Computed values

Formula & System & Functional & Remark & Ga 1s binding energy shift in the initial-state approximation, relative to the Ga mean in the pristine film [eV] & Initial-state Ga 1s core-level shift (CLS) from the same atom's binding energy in the pristine structure [eV] \\
\hline
low-density amorphous InGaZnO$_{4}$ (5.53 g/cm³) & Ga atom (with a share of the trapped electrons; neighbours O at 1.86, 1.87 and 1.88 Å; nearest metal Ga at 2.40 Å; 2.53 Å from the defect) at an O vacancy holding one H (charge -1; as H on metal; the missing O was bonded to 1 In and 2 Ga; nearest metals Ga at 1.6 Å, In at 2.1 Å, Ga at 2.5 Å, Zn at 3.4 Å and In at 3.5 Å) & r2SCAN & not checked against measurements; a learned potential made the glass; metals trap two of the electrons, and in HSE06 such forms are almost never as stable as charge +1; includes a lasting rearrangement of the glass; without the cell's charged background, about 0.2 eV higher per unit of positive charge; with the core hole its sign may differ & -0.23 & 0.14 \\